Simulation summary

When Al3P2As (Imm2) (+1.6% biaxial strain in the (001) plane) is calculated with PET-MAD-S 1.6 (machine-learned potential), the strain-induced change in total energy is 3.856 meV atom⁻¹ and the half-trace of the in-plane stress tensor (compression negative) is 1.788 GPa.